{"compound": "monoclinic C12H6N2O2S2", "space_group": "No. 14", "system": "pressure: 2 GPa", "method": "r2SCAN+D3(BJ)", "remark": "doubtful", "hole eff. mass (directional harmonic avg.) [m_0]": 5.512}
{"compound": "hexagonal LuScCu2Si2", "space_group": "No. 187", "method": "WC", "DOS within ~0.4 eV of EF [states/eV per atom]": 0.421}
{"compound": "monoclinic C18H14N2S4", "space_group": "No. 14", "system": "+1% (100) biaxial strain, out-of-plane dimension fixed", "method": "rVV10", "remark": "doubtful", "me* [m_0]": 3.02}
{"compound": "tetragonal FeIr4Al3", "space_group": "No. 123", "method": "r2SCAN+rVV10", "calculated electronic band gap [eV]": 0.0}